VWSi₄ (space group C2/m), (110) slab, 8.8 Å thick; r2SCAN; surface energy γ: 2.35 J/m2
Ba₂Ag₂CS (space group P6̄m2), (112̄0) slab, 4.3 Å thick; PET-OMAD-S (machine-learned potential); surface energy γ: 0.37 J/m2
Zr₂Ag (space group I4/mmm), (001) slab, 11.9 Å thick; PBE (remark: doubtful: it includes the strain energy of another functional's geometry); surface energy γ: 2.23 J/m2
fcc Ni, (001) slab, 5.2 Å thick; PBE (remark: doubtful: it includes the strain energy of another functional's geometry); surface energy γ: 2.25 J/m2; vs expt.: Ni (Fm-3m): mean surface energy 2.28 J/m²